First-principles data

According to RPBE//rev-vdW-DF2, the surface reaction CH$_3$C(C)C(CH$_2$)CH$_3$(ads) + O(ads) → CH$_3$C(C)C(CH)CH$_3$(ads) + OH(ads) on Ru(0001) has an activation barrier from the separately adsorbed reactants of 1.46 eV.
At the rev-vdW-DF2 level, the reaction of adsorbed Al(CH$_3$)$_3$ with adsorbed MoO$_2$Cl$_2$ to form adsorbed Al(CH$_3$)$_3$Cl and MoO$_2$Cl on Mo(111) (remark: this method missed its lab check; only an estimate, as no saddle converged) shows an activation barrier from the separately adsorbed reactants of 2.07 eV.